Simulation summary

hydrolytic scission of the Si–Si bond of the silicon model cluster SiH2(SiH3)-SiH3 in water with F⁻ assistance, 3 further explicit waters, etchant at 1 mol/L, direct path with no adduct
functional: ωB97M-V/SMD//B3LYP-D4
remark: this method missed its lab check; the change with temperature is unreliable; rough, as its top isn't a saddle
free energy of activation ΔG_act (80 °C, max. rise from reactants or any prior minimum): 119.0 kJ/mol
log10 of the per-bond transition state theory rate in s⁻¹ at 80 °C in 1 M etchant: -4.7

diamond cubic Si (No. 227), Sn-Zn pair (Sn_Si–Zn_Si), charge -1, spin 1/2, about C3v symmetry, nucleus: Sn with 3 Si at 2.53 to 2.54 Å and 1 Zn at 2.66 Å, part of the defect and with the most spin
functional: PBEsol on HSE06 geometries
N↑ − N↓ in the atom's Voronoi cell: 0.228 electrons

gaseous NiI⁻, triplet, anion of: nickel monoiodide
functional: PBE0-D3(BJ)//ωB97X-D3(BJ)
remark: the singlet is spin-contaminated, so the true gap is probably about twice this; a ground state's spin is unsure
singlet–triplet electronic energy gap (ES − ET): 0.15 eV

gas-phase reaction AlH(CH3)F → AlHF + CH3
functional: PBE0-D3(BJ)
remark: not checked against measurements
ΔHr(T = 298 K): 335.7 kJ/mol
entropy of reaction at 298 K and 1 bar: 142 J/(mol K)

gas-phase ligand-exchange reaction SiH(CH3)3 + AlCl3 → SiHCl(CH3)2 + Al(CH3)Cl2
functional: ωB97M-V//ωB97X-D3(BJ)
remark: not checked against measurements
ΔHr(T = 298 K): 29.4 kJ/mol
ΔGr at 1 bar and 100 °C: 19.4 kJ/mol
ΔGr at 1 bar and 200 °C: 17.0 kJ/mol
ΔGr at 1 bar and 300 °C: 14.6 kJ/mol
ΔGr at 1 bar and 400 °C: 12.3 kJ/mol

Mg-doped wurtzite ZnO with Mg on 33.3% of cation sites, (0001) film at +1% biaxial strain, one quasi-random Zn32Mg16O48 cell
functional: r2SCAN+rVV10
remark: not checked against measurements
a-axis length: 3.271 Å
lattice constant c: 5.098 Å

a 3-atom Al cluster on hydroxylated α-Al2O3(0001), with 15.3 bridging OH per nm², unreacted with the surface
functional: PBEsol
remark: the same calculation in r2SCAN+rVV10 missed its lab check; may include a change of the surface itself; rests on an intact structure that is metastable against reacting with the surface
energy of the heaped or upright form less the flat-lying form: -0.99 eV

monoclinic ZrO2(-111) hydroxylated to 4.5 bridged OH groups/nm², surface Zr atom (bonded to 6 O; 1.4 Å below the adsorbate-free surface's top heavy atom) beside intact adsorbed SiMe3(NMe2), coverage 0.75 per nm²
functional: r2SCAN ΔSCF on r2SCAN+rVV10 geometries
remark: its lab check passed, but had no case like this; its calibration, in a metal, may not carry over; a bond of the surface opens; less sure for a transition metal in a compound
EB(Zr 3d5/2) (adsorbate-free surface E_vac = 0, calibrated to one experimental line): 186.38 eV

the reaction Si2Cl6* → 2 SiCl3* on Ni/Si-terminated NiSi(111) precovered with 2.6 Si per nm², 1.16 nm² cell
functional: harmonic transition-state theory on RPBE//rev-vdW-DF2
remark: only an estimate, as no saddle converged; may be too fast, as any rise to the separated fragments isn't counted
log10 γ at 300 °C, γ = reaction probability per gas-surface collision: -21.0

antipolar orthorhombic (Pbca) Hf0.5Zr0.5O2 with Lu on 18.8% of the cation sites and compensating vacancies on 4.69% of the O sites, stress-free, one quasi-random Hf13Zr13Lu6O61 cell
functional: r2SCAN+rVV10
remark: not checked against measurements; a more distorted form of the stress-free antipolar phase is lower
pseudocubic lattice parameter, shortest axis: 5.094 Å
middle pseudocubic lattice parameter: 5.122 Å
largest of the three pseudocubic cell lengths: 5.195 Å

atomic Cl adsorbed on β-Si3N4(0001) with 6.0 OH and 6.0 NH per nm², coverage 0.67 per nm²
functional: r2SCAN+rVV10
remark: a self-trapped state could be lower; the gap nearly closes, so it's sensitive to the cell and method; the surface is metastable, as it has a lower form
O-H(surf)···Cl hydrogen bond length (shortest, H···Cl): 2.11 Å

Cl-terminated Si0.5Ge0.5(100)-(2×1) (one Cl per dimer atom), reaction SiHCl3 → SiHCl2* + Cl* (opening one of the surface's Si-Ge bonds), 1.22 nm² cell
functional: r2SCAN+rVV10
remark: this method missed its lab check on barriers; a lower path may exist; one random arrangement of the alloy
barrier height measured from the adsorbed state: 2.71 eV
transition-state energy referenced to the reactants at infinite separation: 2.43 eV

180° (21-30) domain wall in wurtzite AlN containing a V_Al–O_N defect complex, an IDB* with a kink every 2½ cells, whose step moves those kinks, charge -2, defect at (0.333, 0.667, 0) and (-0.333, 0.333, 0) of the non-polar parent's cell, one defect per 82 Å² of wall
functional: r2SCAN+rVV10
remark: not checked against measurements; uncorrected for its images' field, which can attract the wall
defect–domain-wall binding energy (positive = attractive): 0.573 eV
absolute energy difference between the two domains: 0.000 eV

amorphous phase of InGaZnO4 (3 K/ps quench), O atom (bonded to 1 In, 1 Ga and 2 Zn; 3.10 Å from the defect) at an O vacancy holding one H (charge -1; as H on metal; the missing O was bonded to 2 In, 1 Ga and 1 Zn; nearest metals Zn at 1.7 Å, Ga at 1.7 Å, In at 2.0 Å, In at 2.3 Å and Zn at 3.2 Å)
functional: r2SCAN
remark: not checked against measurements; a learned potential made the glass; it may ionize in a larger cell; metals trap two of the electrons, and in HSE06 such forms are almost never as stable as charge +1; without the cell's charged background, about 0.2 eV higher per unit of positive charge; with the core hole its sign may differ
ΔEB(O 1s, initial state) with respect to the pristine-film O average: -0.19 eV
change in the atom's initial-state O 1s binding energy on introducing the defect: -0.06 eV

monoclinic HfO2 (No. 14), Cu in an interstitial position (Cu_i), net spin 0 μB at charge +3 and 1 μB at charge +2
functional: HISS
remark: such values missed their lab check
free-to-bound emission linewidth at 0 K (electron capture in charge state +3): 0.62 eV

gas-phase dissociative ionization e⁻ + Ni(OH)(acac) → Ni(acac) + OH⁺ + 2 e⁻, acac: acetylacetonato
functional: B2GP-PLYP-D3(BJ)//ωB97X-D3(BJ)
remark: not checked against measurements
thermochemical reaction threshold ΔE(0 K): 16.00 eV